First-principles data

| Formula | Space group | Case | Method | Work function φ [eV] |
|---|---|---|---|---|
| HfTi2CrC4 | C2/m | (010) surface, 7.7 Å film | HSE06 | 4.06 |